triclinic Li2Mg2MnFeP4O16 (P1) by r²SCAN+U -> energy above hull 10 meV/atom, density 3.29 g/cm³
YAl2B28 (P1) by r²SCAN shifted to the HSE06 gap -> calculated onset above band gap 0.13 eV, onset of direct absorption at 10 per μm 0.79 eV, direct absorption at 589 nm 8.3 per μm, efficiency of an ideal solar cell 0.5 μm thick by direct absorption 9.5 %
tetragonal Al5Sc4La (P4/mmm) by r²SCAN -> mean Bader charge (La) 0.97 e, mean Bader charge (Sc) 1.29 e, mean Bader charge (Al) -1.23 e
orthorhombic GaCu2PrSr2O7 (Ima2) by r²SCAN -> shear modulus 61.6 GPa, Young's modulus 159 GPa, Poisson ratio 0.29, density 5.96 g/cm³, hydrostatic bulk modulus 125 GPa, universal anisotropy index 0.10
tetragonal Pt4TiLa2Ge3 (P-4m2) by r²SCAN -> field gradient Vzz (La) 6.14 ×10²¹ V/m², field gradient's asymmetry (La) 0.23, quadrupole coupling size (La) 30.6 MHz, highest NQR line (La) 6.52 MHz, field gradient Vzz (Ti) 0.96 ×10²¹ V/m², field gradient's asymmetry (Ti) 0.00
Cs2LiCr(CN)6 (P21/c) by r²SCAN -> distance to the next valence band of its spin 0.00 eV
Ce2N2Te (I4/mmm) by r²SCAN -> electron mass (in the ab plane) 25 m_e, electron mass (along c) 6.3 m_e
cubic InZr3 (Pm-3m) by r²SCAN (remark: metallic, and in good metals electrons carry most of the heat) -> electronic thermal conductivity by Wiedemann Franz at 300 K 21 W/(m K), bulk over shear modulus 1.81, longitudinal sound speed 4.90 km/s, transverse sound speed 2.76 km/s, mean sound speed 3.07 km/s, Debye temperature 325 K, minimum lattice thermal conductivity 0.73 W/(m K)
triclinic C13H8Br2ClNO (P-1) by r²SCAN with spin–orbit coupling -> valence spin splitting 0.00 meV, valence spin splitting coefficient α 0.00 eV Å, conduction spin splitting 0.00 meV, conduction spin splitting coefficient α 0.00 eV Å
tetragonal BiYO4 (I4_1/a) by r²SCAN -> formation energy -2.20 eV per atom
orthorhombic ZnAgSb (Aem2) by r²SCAN -> plasma frequency 1.83 eV, rms Fermi velocity 7.47 ×10⁵ m/s, resistivity times mean free path 112 ×10⁻¹⁶ Ω m², lowest plasma frequency 1.59 eV, highest plasma frequency 1.94 eV, resistivity times mean free path along best axis 98.7 ×10⁻¹⁶ Ω m²
triclinic Cu2Fe3TiP6O24 (P1) by r²SCAN+U -> states at the Fermi level per eV per atom of its element (Cu 3d) 0.055, states at the Fermi level per eV per atom of its element (Fe 3d) 0.091, states at the Fermi level per eV per atom of its element (Ti 3d) 0.007, states at the Fermi level per eV per atom of its element (P 3p) 0.002, states at the Fermi level per eV per atom of its element (O 2p) 0.16
tetragonal Al5PtCo4 (P4/mmm) by r²SCAN -> states at Fermi level with spin-orbit coupling 0.26 per eV per atom, cohesive energy with spin-orbit coupling 4.78 eV/atom
CaCO3-IIIb (P-1) by r²SCAN -> electron density of states mass 4.1 m_e, effective density of conduction states at 300 K 2.1e+20 per cm³, distance to the next conduction band 0.03 eV, hole mass 3.0 m_e, hole density of states mass 5.1 m_e, effective density of valence states at 300 K 2.9e+20 per cm³
orthorhombic GaZnZr (Pnma) by r²SCAN -> mean Bader charge (Zr) 1.34 e, mean Bader charge (Zn) -0.51 e, mean Bader charge (Ga) -0.83 e
hexagonal NiPaAs (P-6m2) by r²SCAN -> formation energy -0.92 eV per atom
monoclinic SnCdNa2Se2S2 (C2) by r²SCAN+rVV10 -> mean Bader charge (Na) 0.86 e, mean Bader charge (Cd) 0.92 e, mean Bader charge (Sn) 1.45 e, mean Bader charge (Se) -0.97 e, mean Bader charge (S) -1.08 e
monoclinic Au2AgIrBa8 (P2/m) by r²SCAN -> mean Bader charge (Ba) 0.91 e, mean Bader charge (Ir) -2.23 e, mean Bader charge (Ag) -1.57 e, mean Bader charge (Au) -1.75 e
cubic Sn6Ir7Y4 (Im-3m) by r²SCAN -> permittivity at 633 nm (ε1) 22, permittivity at 633 nm (ε2) 25
orthorhombic RhGeTe (Pbca) by r²SCAN -> volume 19.9 Å³ per atom
tetragonal RhCo2Nb (P4/mmm) by r²SCAN -> reflectance (450 nm) 66 %, reflectance (550 nm) 65 %, reflectance (633 nm) 66 %, reflectance (650 nm) 66 %
monoclinic ordered Cs1.5Li0.5ThS3 (C2/m) by r²SCAN+rVV10 shifted to the HSE06 gap -> refractive index at 589 nm (perpendicular to the ab plane) 2.19, refractive index at 589 nm (along b) 2.25, refractive index at 589 nm (along a) 2.26
hexagonal Hf4GaC2Bi (P-6m2) by r²SCAN -> field gradient Vzz (Bi) -44.6 ×10²¹ V/m², field gradient's asymmetry (Bi) 0.00, quadrupole coupling size (Bi) 455 MHz, highest NQR line (Bi) 75.8 MHz
orthorhombic MnZn2N3 (Cmc2_1) by r²SCAN -> mean Bader basin volume (Zn) 10.4 Å³, mean Bader basin volume (Mn) 8.1 Å³, mean Bader basin volume (N) 12.8 Å³